Calculated properties

| compound | system | functional | remark | transition level above valence band of Ge (+1/-1) [eV] |
|---|---|---|---|---|
| germanium dangling bond with two O back-bonds and one Ge back-bond near the GeO2/Ge(001) interface (model no. 2) | 1.2 Å into the amorphous GeO2 from interface 1 | DFT-r2SCAN | one site in one model; the same calculation in HSE06 missed its lab check | 0.22 |